Computed values

PBEsol Born charges gives the cell's unreacted Ge-H bonds (4, held in place) around the step Si-H* + SiMe3(NMe2) → Si-SiMe3* + HNMe2 on hydrogen-covered (100) face of Si₀.₅Ge₀.₅ (2×1 phase, one H bound to each dimer atom) (A_cell = 1.2 nm²) (remark: not checked against measurements; one random arrangement of the alloy; the product may have lower forms; rough, from few k-points) a summed infrared intensity of their stretches (after the step, field normal to the surface) of 82 km/mol.